We ran HSE06 on r²SCAN geometries on the Hf knock-on in HfO<sub>2</sub> (monoclinic baddeleyite, a < b < c, β = 99°, bonded to 7 O, 192-atom supercell at 0 K, recoil along [0.39 -0.19 -1], 57° from pointing at a bonded neighbour, impact parameter 1.2 Å to the O atom 3.5 Å ahead, single trajectory at 42.8 eV recoil energy) (remark: not checked against measurements; may be off, as a trajectory didn't conserve energy well) and found that its highest potential energy of any trajectory frame, referenced to the ideal crystal is 30.28 eV.
When a recoiling B atom in BN (F-43m) (bonded to 4 N, 184-atom cell at 0 K, kicked along [1 1 0.17], 28° from pointing at a bonded neighbour, on a line that passes 0.3 Å from the B atom 2.5 Å ahead, one trajectory after a recoil of 51.4 eV) is calculated with r²SCAN molecular dynamics, the PE at 22.5 fs, referenced to the perfect lattice is 37.52 eV, the PE at 35.51 fs, referenced to the perfect lattice is 33.70 eV, the PE at 50.6 fs, referenced to the perfect lattice is 28.57 eV, the PE at 76.95 fs, referenced to the perfect lattice is 30.70 eV, the PE at 115.14 fs, referenced to the perfect lattice is 25.51 eV and the PE at 172.15 fs, referenced to the perfect lattice is 25.44 eV.
When the N knock-on in Si<sub>2</sub>N<sub>2</sub>O (sinoite lattice with c < b < a, 3-fold Si-coordinated site, cell size 200 atoms, temperature 0 K, [-0.36 -1 0.1] knock-on, 69° off the vector to a bonded neighbour, O atom 4.1 Å ahead with a lateral offset of 0.2 Å, one simulation with 17.2 eV transferred to the struck atom) is calculated with PBEsol on r²SCAN geometries (remark: not checked against measurements), the highest potential energy of any trajectory frame, referenced to the ideal crystal is 14.34 eV.
When the As knock-on in InGaAs<sub>2</sub> (zinc blende, CuAu-type order, NN shell 2 Ga + 2 In, N = 144 atoms, 0 K, recoil direction d = [-1, 0.25, 0.08] at 41° to the nearest bond, impact parameter 1.6 Å w.r.t. the Ga atom 1.9 Å ahead, one trajectory, E<sub>recoil</sub> = 17.2 eV) is calculated with PBEsol on r²SCAN geometries (remark: not checked against measurements), the highest potential energy of any trajectory frame, referenced to the ideal crystal is 11.83 eV.
We ran RPBE on r²SCAN geometries on the Te knock-on in Sb<sub>2</sub>Te<sub>3</sub> (tetradymite structure, PKA bonded to 3 Sb, 140-atom supercell at 0 K, r2SCAN+rVV10 lattice constants, recoil direction [-1 0.34 0.66 -0.45], 100° off the nearest bond direction, impact parameter 1.7 Å to the Te atom 3.5 Å ahead, single trajectory at a PKA energy of 17.2 eV) (remark: not checked against measurements) and found that its highest potential energy of any trajectory frame, referenced to the ideal crystal is 12.04 eV.
We ran r²SCAN molecular dynamics on a recoiling Sb atom in AlSb (F-43m) (bonded to 4 Al, 144-atom cell at 0 K, kicked along [0.32 -0.48 1], 26° from pointing at a bonded neighbour, on a line that passes 1.2 Å from the Al atom 2.4 Å ahead, one trajectory after a recoil of 14.3 eV) and found that its PE at 76.36 fs, referenced to the perfect lattice is 8.34 eV, its PE at 117.1 fs, referenced to the perfect lattice is 10.45 eV, its PE at 170.67 fs, referenced to the perfect lattice is 11.52 eV, its PE at 258.32 fs, referenced to the perfect lattice is 10.81 eV, its PE at 384.94 fs, referenced to the perfect lattice is 9.92 eV and its PE at 576.07 fs, referenced to the perfect lattice is 8.19 eV.
When a recoiling C atom in SiC (P63mc) (4H polytype, on one of the polytype's inequivalent sites, bonded to 4 Si, 192-atom cell at 0 K, kicked about 3° off the line of one of its bonds, away from that neighbour, 68° from pointing at a bonded neighbour, 112° from the c axis, on a line that passes 1.6 Å from the Si atom 3.2 Å ahead, one trajectory after a recoil of 22.6 eV) is calculated with RPBE on r²SCAN geometries (remark: not checked against measurements), the highest potential energy of any trajectory frame, referenced to the ideal crystal is 17.69 eV.
We ran PBEsol on r²SCAN geometries on the Al knock-on in AlF<sub>3</sub> (α-AlF<sub>3</sub>, CN = 6 (F), 176 atoms, 0 K, knock-on along the Miller–Bravais direction [0.3 0.7 -1 0.59], 9° from the closest bond, miss distance 0.3 Å to the F atom 1.8 Å in front, one MD run with 67.5 eV PKA energy) (remark: not checked against measurements) and found that its highest potential energy of any trajectory frame, referenced to the ideal crystal is 44.11 eV.